| crystal | case | method | remark | result |
|---|---|---|---|---|
| elementary step *HCHO → *HCO + *H on Ir(111) in the presence of 1.9 adsorbed MeCp per nm² | periodic surface cell of 1.61 square nanometres | r²SCAN+rVV10//rev-vdW-DF2 | the same calculation in rev-vdW-DF2 missed its lab check on clean surfaces' barriers; the saddle is mainly another motion than the bond's breaking; the clean surface's cell may differ in width; the clean surface's value is doubtful | ΔETS relative to the clean surface (gas-phase reference for both) 0.03 eV |
| baddeleyite-type hafnium(IV) oxide | Ta interstitial (Taᵢ), charge -1, atom: Ta with 6 O at 2.09 to 2.34 Å and 4 Hf at 2.61 to 2.85 Å, part of the defect | PBEsol ΔSCF on r²SCAN geometries | such values missed their lab check, which had only other elements; the frozen core may make Ta's shifts 10 to 20% too large | ΔEB(Ta 4f) relative to Ta_Hf (q = +1) -5.12 eV |
| gaseous BCl(StBu) | name: (tert-butanethiolato)chloroboron | ωB97M-V//ωB97X-D3(BJ) | not checked against measurements | electron affinity (adiabatic) 1.13 eV |
| Si(001)-(2×1) with no spectator adsorbates around the reaction site | reaction H* + Cl* → HCl(g) (recombinative desorption) at the two atoms of one dimer (Si-H and Ge-Cl), 2.36 nm² simulation cell | r²SCAN+rVV10 | not checked against measurements | net reaction energy to the desorbed, separated products 2.31 eV |
| the gas-phase reaction Ir(Me-amd)(chd) + NH3 → Ir(NH2)(chd) + HMe-amd | Me-amd: N,N'-dimethylacetamidinato, chd: 1,3-cyclohexadiene | PBE0-D3(BJ) | - | absolute value of the TS imaginary frequency 955 cm^-1; breaking N-H bond length in the transition state 1.268 Å; breaking Ir-N bond length in the transition state 3.341 Å; TS N-H bond distance (bond being made) 1.268 Å; TS Ir-N bond distance (bond being made) 2.073 Å |
| amorphous oxide with a metal composition of In:Ga:Zn = 1:1:2 | O atom (bonded to 2 In and 2 Zn; 3.15 Å from the defect) at interstitial H (charge -1; as H on metal; nearest metals Zn at 1.6 Å, Zn at 1.9 Å, Zn at 2.6 Å, Ga at 2.8 Å and Zn at 3.2 Å) | DFT (r2SCAN) | not checked against measurements; a learned potential made the glass; usually not the lowest form at this charge; without the cell's charged background, about 0.2 eV higher per unit of positive charge; with the core hole its sign may differ | O 1s binding energy shift in the initial-state approximation, relative to the O mean in the pristine film -0.01 eV; O 1s binding energy shift without final-state effects, relative to the same atom in the absence of the defect -0.09 eV |
| initially bare anatase TiO₂(101) surface at an adsorbed HCl coverage of 3.4 nm⁻² | reaction HCl(g) → HCl(surface, split or whole), in-plane supercell area: 1.16 nm2 | rev-vdW-DF2//r²SCAN+rVV10 | not checked against measurements | mean reaction energy between zero coverage and this coverage -1.02 eV; avg. reaction energy, initial coverage 2.6 nm⁻², final coverage as stated -1.07 eV |
| gaseous IrCp(C2H4)(CO)⁺ | doublet, cation of: carbonyl(cyclopentadienyl)(ethylene)iridium | ωB97X-D3(BJ) | - | Hirshfeld spin population on the ethylene ligand 0.12; Hirshfeld spin on the bound CO 0.09 |
| the gas-phase reaction SeH(vinyl) → SeH + vinyl | - | ωB97M(2)//PBE0-D3(BJ) | not checked against measurements | bond dissociation enthalpy (BDE) at 298 K 311.7 kJ mol⁻¹ |
| decomposition of surface-bound CHOH to surface-bound COH and hydrogen adatom on Mo(321) | - | r²SCAN+rVV10//rev-vdW-DF2 | the same calculation in rev-vdW-DF2 missed its lab check | activation energy (Ea) relative to the adsorbed reactant state 0.26 eV |
| OH-terminated amorphous InGaZnO₄ (6.9 OH nm⁻²) | surface Zn atom (bonded to 4 O; 1.8 Å below the surface's top heavy atom; one of 2 alike) | PBEsol ΔSCF on r²SCAN+rVV10 geometries | its lab check passed, but had no case like this; one small patch, and a learned potential made the glass; the surface is metastable, as it has a lower form | Zn 2p3/2 core-level shift with respect to the substrate line 0.38 eV |
| clean Cu(111) surface | reaction SiMe(NMe2)3 → SiMe(NMe2)2* + NMe2* (SiMe(NMe2)3 = tris(dimethylamino)(methyl)silane), 0.88 nm² periodic slab model | RPBE//r²SCAN+rVV10 | not checked against measurements | reaction energy with the products still adsorbed and the surface annealed, referenced to the separated reactants 2.38 eV |